* SiO2 on the polar faces of 4H-SiC, C atom (bonded to 4 Si at 1.91 to 1.94 Å; 3.1 Å from the defect's centre; 0.5 Å into the 4H-SiC from the interface at the C face (000-1) of 4H-SiC) at a C dangling bond (backed by three Si) with N in place of the C (charge 0; 0.9 Å into the 4H-SiC from the interface at the C face (000-1) of 4H-SiC) in a stack: PBEsol ΔSCF on HSE06 geometries (remark: atoms' shifts narrowly missed their lab check; one small model of the interface) C 1s core-level shift relative to the mean binding energy inside defect-free 4H-SiC 0.65 eV, initial-state part of ΔEB(C 1s) w.r.t. the mean EB of interior sites in 4H-SiC with the defect absent 0.57 eV, C 1s CLS, final-state part (ref. mean line inside defect-free 4H-SiC) 0.08 eV
* bare Cu2O(111), C atom (in C2H5; bonded to 2 H and C, and to O of the surface) of reacted AlEt3 (split into C4H10Al (on Cu and O) and C2H5O (with O from the slab, with no bond to the surface)), coverage 0.81 per nm²: PBEsol ΔSCF on r2SCAN+rVV10 geometries (remark: not checked against measurements; another termination may be more stable; the surface is metastable, as it has a lower form; other products may be lower; less sure, as electrons probably drifted into a level that the hole pulls down) C 1s binding energy shift relative to C bonded to 2 H, C and Al in gas-phase triethylaluminum 2.22 eV